Simulation summary

melt-quenched amorphous InGaZnO<sub>4</sub> (quench rate 270 K/ps), O atom (bonded to 1 In and 2 Ga at 1.83 to 2.14 Å), quenched structure 5, no defects by LAK on r²SCAN geometries (remark: such values missed their lab check; a learned potential made the glass) => ¹⁷O quadrupole coupling C_Q (eQV_zz/h) 6.07 MHz